Computed values

An O atom (bonded to 1 In, 1 Ga and 2 Zn; 3.69 Å from the defect) at interstitial H (charge -1; as a hydroxyl; nearest metals In at 2.6 Å, In at 2.6 Å, Ga at 2.7 Å, Ga at 2.8 Å and In at 2.8 Å) in amorphous InGaZnO4 of low density (5.24 g/cm³) was studied in HSE06 on r2SCAN geometries (remark: such values missed their lab check; a learned potential made the glass; metals trap two of the electrons, and in HSE06 such forms are almost never as stable as charge +1), where its ¹⁷O quadrupole coupling constant (C_Q) equals -1.92 MHz.
aqueous-phase rupture of the Si–O linkage in Si(OSiH3)(OH)2-OSiH3, a cluster mimicking SiO2, by a pair of HF molecules (microsolvated by 3 additional H2O, c(preassociated etchant) = 1 mol/L, associative path) was studied in LC-ωPBE-D3(BJ)/SMD//B3LYP-D4 (remark: this method missed its lab check; the change with temperature is unreliable), where its log10 of the per-bond transition state theory rate in s⁻¹ at 80 °C with 1 M preformed etchant complex equals 1.2.
MoCl5 on an AlN(0001) slab with NH2 on three out of four top Al atoms and NH3 on the others (molecularly adsorbed at 1.00 per nm²) was studied in r2SCAN+rVV10 (remark: the gap nearly closes, so it's sensitive to the cell and method; the slab has an unscreened polarization field; at best metastable, as a reacted form is lower in r2SCAN+rVV10), where its net Bader charge of the adsorbate equals -0.33 e, its change in vacuum level on adsorption equals 0.62 eV and its absolute value of the Hirshfeld magnetic moment on the adsorbate equals 1.32 μ_B.
nitrogen substituting for oxygen in amorphous indium gallium zinc oxide (In:Ga:Zn = 1:1:2) (O site whose first coordination shell was Zn at 1.93, 2.01 and 2.11 Å plus In at 2.08 Å) was studied in HISS (remark: a learned potential made the glass; not checked against measurements, and a related check on crystals missed; a single hole may be bound too weakly; one site in one model), where its (+/0) charge transition level below the CBM equals 1.47 eV, its (0/-) charge transition level below the CBM equals 0.81 eV, its (+/0) charge transition level above the VBM equals 1.96 eV and its (0/-) charge transition level above the VBM equals 2.62 eV.
Within r2SCAN+rVV10, AlCl3 adsorbed on bare IrO2(110) (coverage 0.83 per nm², intact) (remark: this method missed its lab check; partly dissociated, with a bond stretched by over 18%; the thin slab distorts; counts from the monomer, though the vapour can be largely dimers) is found to have an E_ads (negative for stable adsorption) of -4.27 eV.
Within HSE06-D3(BJ)//r2SCAN+rVV10, the reaction O-H* + Hf(MeCp)2Me(OMe) → O-Hf(MeCp)2(OMe)* + CH4 (Hf(MeCp)2Me(OMe) = methoxo(methyl)bis(methylcyclopentadienyl)hafnium) on a-WO3 surface (4.1 OH nm⁻²) representing the native oxide of tungsten (1.46 nm² supercell) (remark: r2SCAN+rVV10 missed its lab check on barriers; an approximate top, which may be no true saddle; one patch of a glass that a learned potential made) is found to have a barrier height measured from the adsorbed state of 0.52 eV and a saddle-point energy relative to the isolated reactants of -0.96 eV.
Within rev-vdW-DF2, TiNI2/TiN(100) with mixed N/Ti termination is found to have a minimum bond length from adsorbed-species titanium to surface nitrogen of 2.00 angstrom, a d_min(Ti_ads-Ti_surf) of 2.75 angstrom, a minimum bond length from adsorbed-species iodine to surface titanium of 3.03 angstrom, a minimum bond length from adsorbed-species nitrogen to surface titanium of 1.89 angstrom, a Ti–I bond length in the adsorbate of 2.71 angstrom and a Ti–N bond length in the adsorbate of 1.72 angstrom.
Pd(110) slab, initially bare, with Cl surface coverage of 4.7 atoms per square nanometre (0.86 nm² surface cell) was studied in r2SCAN+rVV10 (remark: its electronic state is in doubt; r2SCAN+rVV10's magnetism here may be an artefact), where its mean Bader charge of added Cl bonded to 2 Pd equals -0.42 e and its d_Cl-Pd (avg.), added Cl bound to 2 Pd equals 2.400 angstrom.